DFT results

r2SCAN with spin–orbit coupling run on CsCdAuS2 in Cmme, holes finished: Seebeck coefficient (1e+18 cm⁻³ doping, 300 K) = 538 μV/K, Seebeck coefficient (1e+19 cm⁻³ doping, 300 K) = 345 μV/K, Seebeck coefficient (1e+20 cm⁻³ doping, 300 K) = 185 μV/K, Seebeck coefficient (1e+21 cm⁻³ doping, 300 K) = 76 μV/K